[ωB97M-V//ωB97X-D3(BJ)] the gas-phase dissociation AuF → Au + F (remark: not checked against measurements): BDE at 0 K = 3.07 eV
[TASK] V_O with added H near the a-SiO2/a-InGaZnO4 interface (model 2), a-InGaZnO4 side of interface 2, d = 3.4 Å (remark: one site in one model; shallow levels aren't counted; the passivant doesn't stay bonded at the defect; includes a wider rearrangement of the stack; its depth differs with its charge): stable charge state q at EF = EV (amorphous InGaZnO4) = 3 e, q at EF = E_CBM of amorphous InGaZnO4 = 1 e
[harmonic transition-state theory on optB88-vdW//rev-vdW-DF2] conversion of AlH(N(CH3)3) adsorbed on Ir(111) into surface-bound Al(N(CH3)3) and one hydrogen adatom (remark: the same calculation in rev-vdW-DF2 missed its lab check on barriers): log₁₀(k_−1/s⁻¹), reverse step, per site with θ = 1 for each reacting adsorbate, T = 300 °C = 11.9
[scalar-relativistic CCSD(T)] neutral Mg atom interacting with a neutral Ca atom in vacuum, zero of energy at infinitely separated atoms, lowest electronic state obtained (remark: not checked against measurements): two-body interaction energy at 2.2 Å separation = 3.372 eV, two-body interaction energy at 3.25 Å separation = 0.144 eV, two-body interaction energy at 3.5 Å separation = 0.021 eV
[scalar-relativistic PBE0] an isolated pair of neutral He and Os atoms, lowest electronic state found, spin-unrestricted (remark: unlike r2SCAN's): 2M_S at R = 0.35 Å = 2, 2M_S at R = 0.4 Å = 2, 2M_S at R = 0.45 Å = 2, 2M_S at R = 0.5 Å = 2, 2M_S at R = 0.6 Å = 2, 2M_S at R = 0.7 Å = 2
[optB86b-vdW on r2SCAN geometries] scandium trialuminide (space group Pm-3m), Ti(Al) center (remark: not checked against measurements): solution energy of Ti relative to bulk Ti and bulk Al = 0.71 eV
[r2SCAN ΔSCF on r2SCAN+rVV10 geometries] pristine RuAl(110), B atom (bonded to 3 H, and to 2 Ru and Al of the surface) of intact adsorbed BH3, θ = 1.00 nm⁻² (remark: its lab check passed, but had no case like this; partly dissociated, with a bond stretched by over 18%): B 1s binding energy (referenced to the Fermi level, calibrated to one measured line) = 188.84 eV
[scalar-relativistic MP2] neutral P atom interacting with a neutral Te atom in vacuum, zero of energy at infinitely separated atoms, lowest electronic state obtained (remark: not checked against measurements): two-body interaction energy at 1 Å separation = 134.2 eV, two-body interaction energy at 1.1 Å separation = 90.75 eV, two-body interaction energy at 1.2 Å separation = 61.62 eV, two-body interaction energy at 1.3 Å separation = 41.17 eV, two-body interaction energy at 1.4 Å separation = 26.56 eV, two-body interaction energy at 1.5 Å separation = 16.22 eV
[HSE06-D3(BJ)//r2SCAN+rVV10] otherwise Cl-covered Si(001)-2×1, reaction SiH3Cl(g) → SiH2Cl* + H* (dissociative adsorption) at the two atoms of one dimer (bare Si and bare Si), 2.36 nm² cell (remark: its k-points omit Γ, so the gap may be too wide): theoretical HOMO–LUMO gap of the thin slab before reaction (including surface states) = 1.56 eV, highest occupied level of the slab relative to the vacuum level before the reaction = -6.31 eV, slab LUMO energy relative to vacuum before the reaction step = -4.75 eV, theoretical thin-slab band gap with surface states for the activated complex = 2.01 eV, theoretical final-state thin-slab band gap (products adsorbed, surface states included) = 2.29 eV
[r2SCAN] a-In–Ga–Zn–O with cation ratio In:Ga:Zn = 2:1:2, In atom (bonded to 4 O; to 5 O without the defect; 2.50 Å from the defect) at an O vacancy holding one H (charge +1; as H on metal; the missing O was bonded to 3 In and 1 Ga; nearest metals Ga at 1.8 Å, In at 2.4 Å, In at 2.5 Å, In at 2.5 Å and Ga at 3.6 Å) (remark: such values missed their lab check, which had only other elements; a learned potential made the glass): ¹¹⁵In nuclear quadrupole coupling constant (C_Q) = -255 MHz, quadrupolar asymmetry parameter ηQ = 0.87
[rev-vdW-DF2 on r2SCAN+rVV10 geometries] PSG with a 1:8 P:Si atomic ratio (modeled as Si32P4O74), reaction P-O + H2 → P-H + H-O of one molecule with one P-O bond, P–O scission at a site chosen as representative, 1.55 Å bond, target P bound to 4 O, leaving-group O shared by 1 P and 1 Si with a bridging angle of 145° (remark: barely checked against measurements; the glass is a bond-switching model; probably about 0.2 eV too low, to judge by coupled cluster on molecules; the highest of 2 saddles; the H passes by way of another atom; a higher saddle may lie on the way): ΔE‡ (relative to the separated gas molecule and glass) = 2.17 eV, activation energy Ea from the lowest-energy pre-reaction state at the bond = 1.95 eV
[r2SCAN] Σ3 (112)[1-10] symmetric tilt CSL boundary in CsCl-type NiAl with Ni substituted by Sn, optimal segregation site, A = 0.80 nm² per solute atom: smallest Sn-Ni spacing around the Sn solute = 2.47 Å, smallest Sn-Al spacing around the Sn solute = 2.63 Å, Voronoi volume of the Sn solute = 14.0 Å³
[r2SCAN+rVV10] monoclinic HfO2 (P21/c), in-plane cell vectors of the polar phase's (011) plane scaled by -3% biaxial strain, own orientation of lowest energy: effective CN of Hf = 6.6, average length of bonds to Hf = 2.123 Å, effective CN of O = 3.4, average length of bonds to O = 2.126 Å
[r2SCAN on HSE06 geometries] alpha-quartz silicon(IV) oxide, nearest-neighbor P(Si)–C(O) pair, charge 0, spin 1/2, about C1 symmetry, nucleus: O with 2 Si at 1.60 to 1.63 Å, 2.85 Å from the atom with the most spin: ¹⁷O nuclear quadrupole coupling e²Qq/h = -4.98 MHz, net spin within the atom's Voronoi cell = 0.010 electrons
[rev-vdW-DF2//r2SCAN+rVV10] a-WO3 with 4.1 OH/nm² (W native oxide model), reaction Ru(tmm)(CO)3 → Ru(tmm)(CO)2* + CO (Ru(tmm)(CO)3 = tricarbonyl(trimethylenemethane)ruthenium) at a full inhibitor layer of (dimethylamino)trimethylsilane (bound by SiMe3(NMe2) + H* → SiC3H9* + C2H7N; 2.7 per nm²), less one molecule per cell,, 1.46 nm² surface unit cell (remark: not checked against measurements; one patch of a glass that a learned potential made): adsorbed-product state energy with respect to the isolated reactants = 0.79 eV, reaction energy to the fully separated products, referenced to the separated reactants = 0.93 eV
[HSE06-D3(BJ)//r2SCAN+rVV10] clean Y2O3(111) surface of the bixbyite phase, reaction Y* + 3 Hacac(g) → Y vacancy holding 3 H + Y(acac)3(g) at a top Y atom (originally bonded to 5 O), surface unit cell of 1.94 nm² (remark: r2SCAN+rVV10 missed its lab check on which materials etch): overall reaction energy per atom removed = -1.53 eV